formula & symmetry & theory & remark & result \\
\hline
MgTa$_4$N$_3$ & R$\bar{3}$m, No. 166 & r2SCAN & - & net spin moment 0.00 μB per atom \\
hexagonal titanium (0001)/β-Li$_3$Sb (111) junction & - & r²SCAN+rVV10 & this method failed a lab check: work of separation & interfacial work of separation 1.34 J m-2 \\
Re(0001) on TaC(001) (rock salt structure) & - & r²SCAN+rVV10 & - & interfacial work of separation 3.70 J m-2; work of adhesion (lesser of the work of separation and twice the metal surface energy) 3.70 J m-2; wetting angle 81.1 degrees; interfacial distance 1.64 angstrom \\
face-centered cubic platinum (111)/4H silicon carbide (11$\bar{2}$0) junction & - & r²SCAN+rVV10 & this method failed a lab check: work of separation & interfacial work of separation 4.24 J m-2 \\